Simulation summary

amorphous In-Ga oxide (In:Ga = 1:1), O atom (neighbours Ga at 1.84 Å (which has 4 O), In at 2.05 Å (3 O), In at 2.19 Å (5 O); 1.9 Å from the defect) at an O vacancy with one H 3.4 Å away (charge 0; as H on metal; the missing O was bonded to 3 In and 1 Ga; the metals nearest to the vacant site are In at 1.6 Å, Ga at 2.2 Å, In at 2.3 Å, In at 3.3 Å and Ga at 3.6 Å); r²SCAN (remark: not checked against measurements; a learned potential made the glass; this form is never the stable one in HSE06); ¹⁷O Fermi contact term: -36.5 MHz; principal ¹⁷O hyperfine coupling constant of smallest magnitude: -22.0 MHz; ¹⁷O hyperfine coupling A<sub>yy</sub> (intermediate-magnitude principal value): -22.2 MHz; largest-magnitude principal value of the ¹⁷O hyperfine tensor: -65.3 MHz
amorphous Ga-Zn oxide (Ga:Zn = 1:2), O atom (neighbours Ga at 1.81 Å (which has 4 O), Zn at 1.91 Å (3 O), Zn at 1.93 Å (4 O); 3.91 Å from the defect) at an O vacancy holding one H (charge 0; as H on metal; the missing O was bonded to 1 Ga and 3 Zn; nearest metals Ga at 2.0 Å, Zn at 2.0 Å, Zn at 2.3 Å, Zn at 2.4 Å and Ga at 3.6 Å); HSE06 on r2SCAN geometries (remark: not checked against measurements; a learned potential made the glass; this form is never the stable one in HSE06); ¹⁷O Fermi contact term: -35.5 MHz; principal ¹⁷O hyperfine coupling constant of smallest magnitude: -28.4 MHz; ¹⁷O hyperfine coupling A<sub>yy</sub> (intermediate-magnitude principal value): -28.8 MHz; largest-magnitude principal value of the ¹⁷O hyperfine tensor: -49.3 MHz
amorphous Ga<sub>2</sub>O<sub>3</sub> (a-Ga<sub>2</sub>O<sub>3</sub>), O atom (neighbours Ga at 1.86 Å (which has 4 O), Ga at 1.93 Å (5 O), Ga at 2.02 Å (5 O); 2.68 Å from the defect) at an O vacancy with one H 2.9 Å away (charge 0; as H on metal; the missing O was bonded to 3 Ga; the metals nearest to the vacant site are Ga at 1.4 Å, Ga at 1.8 Å, Ga at 2.6 Å, Ga at 3.4 Å and Ga at 3.5 Å); r²SCAN (remark: not checked against measurements; a learned potential made the glass; this form is never the stable one in HSE06); ¹⁷O Fermi contact term: -89.0 MHz; principal ¹⁷O hyperfine coupling constant of smallest magnitude: -65.0 MHz; ¹⁷O hyperfine coupling A<sub>yy</sub> (intermediate-magnitude principal value): -66.0 MHz; largest-magnitude principal value of the ¹⁷O hyperfine tensor: -136 MHz
In-Ga-O in the amorphous phase (In:Ga at. ratio 3:1), O atom (neighbours Ga at 1.89 Å (which has 4 O), Ga at 1.91 Å (3 O), In at 2.38 Å (6 O), In at 2.44 Å (7 O); 3.16 Å from the defect) at an O vacancy with one H 2.6 Å away (charge 0; as H on metal; the missing O was bonded to 2 In and 1 Ga; the metals nearest to the vacant site are Ga at 1.9 Å, In at 2.3 Å, In at 2.3 Å, Ga at 3.0 Å and In at 3.4 Å); r²SCAN (remark: not checked against measurements; a learned potential made the glass; this form is never the stable one in HSE06); ¹⁷O Fermi contact term: -39.8 MHz; principal ¹⁷O hyperfine coupling constant of smallest magnitude: -29.5 MHz; ¹⁷O hyperfine coupling A<sub>yy</sub> (intermediate-magnitude principal value): -29.6 MHz; largest-magnitude principal value of the ¹⁷O hyperfine tensor: -60.4 MHz
non-crystalline In–Ga–Zn oxide with [In]:[Ga]:[Zn] = 2:3:1, O atom (neighbours Ga at 1.81 Å (which has 3 O), Ga at 1.88 Å (4 O), Ga at 2.07 Å (4 O); 1.85 Å from the defect) at an O vacancy holding one H (charge 0; as H on metal; the missing O was bonded to 1 In and 2 Ga; nearest metals Ga at 1.7 Å, In at 2.2 Å, Ga at 2.4 Å, Ga at 3.4 Å and Ga at 3.8 Å); HSE06 on r2SCAN geometries (remark: not checked against measurements; a learned potential made the glass; this form is never the stable one in HSE06); ¹⁷O Fermi contact term: -54.4 MHz; principal ¹⁷O hyperfine coupling constant of smallest magnitude: -41.6 MHz; ¹⁷O hyperfine coupling A<sub>yy</sub> (intermediate-magnitude principal value): -42.5 MHz; largest-magnitude principal value of the ¹⁷O hyperfine tensor: -79.0 MHz
In-Ga-O in the amorphous phase (In:Ga at. ratio 1:5), O atom (neighbours Ga at 1.82 Å (which has 4 O), Ga at 1.85 Å (3 O), In at 2.35 Å (5 O); 3.48 Å from the defect) at an O vacancy with one H 3.1 Å away (charge 0; as a hydroxyl; the missing O was bonded to 1 In and 2 Ga; the metals nearest to the vacant site are Ga at 1.5 Å, Ga at 1.5 Å, Ga at 3.0 Å, In at 3.0 Å and In at 3.4 Å); r²SCAN (remark: not checked against measurements; a learned potential made the glass; this form is never the stable one in HSE06); ¹⁷O Fermi contact term: -54.2 MHz; principal ¹⁷O hyperfine coupling constant of smallest magnitude: -42.2 MHz; ¹⁷O hyperfine coupling A<sub>yy</sub> (intermediate-magnitude principal value): -43.1 MHz; largest-magnitude principal value of the ¹⁷O hyperfine tensor: -77.1 MHz
amorphous InGaZnO4, O atom (neighbours Ga at 1.83 Å (which has 3 O), Zn at 1.91 Å (4 O), Zn at 1.97 Å (4 O); 3.16 Å from the defect) at an O vacancy holding one H (charge 0; as H on metal; the missing O was bonded to 1 Ga and 2 Zn; nearest metals Ga at 1.9 Å, Zn at 1.9 Å, Zn at 2.2 Å, Zn at 3.4 Å and Ga at 3.8 Å); r²SCAN (remark: not checked against measurements; a learned potential made the glass; it may ionize in a larger cell; this form is never the stable one in HSE06); ¹⁷O Fermi contact term: -85.0 MHz; principal ¹⁷O hyperfine coupling constant of smallest magnitude: -76.0 MHz; ¹⁷O hyperfine coupling A<sub>yy</sub> (intermediate-magnitude principal value): -76.0 MHz; largest-magnitude principal value of the ¹⁷O hyperfine tensor: -104 MHz
non-crystalline In–Ga–Zn oxide with [In]:[Ga]:[Zn] = 1:3:2, O atom (neighbours Ga at 1.81 Å (which has 4 O), Ga at 1.82 Å (3 O); 3.04 Å from the defect) at an O vacancy with one H 3.6 Å away (charge 0; as H on metal; the missing O was bonded to 1 Ga and 3 Zn; the metals nearest to the vacant site are Zn at 1.4 Å, Ga at 1.8 Å, Ga at 3.2 Å, Zn at 3.4 Å and Ga at 3.6 Å); LAK on r2SCAN geometries (remark: not checked against measurements; a learned potential made the glass; this form is never the stable one in HSE06); ¹⁷O Fermi contact term: -15.0 MHz; principal ¹⁷O hyperfine coupling constant of smallest magnitude: -5.0 MHz; ¹⁷O hyperfine coupling A<sub>yy</sub> (intermediate-magnitude principal value): -5.1 MHz; largest-magnitude principal value of the ¹⁷O hyperfine tensor: -34.9 MHz
non-crystalline In–Ga–Zn oxide with [In]:[Ga]:[Zn] = 4:2:3, O atom (neighbours Ga at 1.88 Å (which has 4 O), Ga at 1.97 Å (2 O), In at 2.12 Å (5 O), Zn at 2.31 Å (4 O); 2.64 Å from the defect) at an O vacancy holding one H (charge 0; as H on metal; the missing O was bonded to 1 In, 1 Ga and 1 Zn; nearest metals Ga at 2.1 Å, Zn at 2.2 Å, In at 2.5 Å, Zn at 3.0 Å and Zn at 3.5 Å); r²SCAN (remark: not checked against measurements; a learned potential made the glass; it may ionize in a larger cell; this form is never the stable one in HSE06); ¹⁷O Fermi contact term: -35.9 MHz; principal ¹⁷O hyperfine coupling constant of smallest magnitude: -26.2 MHz; ¹⁷O hyperfine coupling A<sub>yy</sub> (intermediate-magnitude principal value): -26.8 MHz; largest-magnitude principal value of the ¹⁷O hyperfine tensor: -54.6 MHz
amorphous Ga-Zn oxide (Ga:Zn = 1:1), O atom (neighbours Ga at 1.85 Å (which has 4 O), Zn at 1.87 Å (3 O), Zn at 1.95 Å (4 O); 3.61 Å from the defect) at an O vacancy holding one H (charge 0; as H on metal; the missing O was bonded to 2 Ga and 2 Zn; nearest metals Ga at 1.7 Å, Ga at 1.9 Å, Zn at 2.2 Å, Zn at 2.4 Å and Zn at 3.5 Å); LAK on r2SCAN geometries (remark: not checked against measurements; a learned potential made the glass; this form is never the stable one in HSE06); ¹⁷O Fermi contact term: -62.7 MHz; principal ¹⁷O hyperfine coupling constant of smallest magnitude: -52.2 MHz; ¹⁷O hyperfine coupling A<sub>yy</sub> (intermediate-magnitude principal value): -52.3 MHz; largest-magnitude principal value of the ¹⁷O hyperfine tensor: -83.7 MHz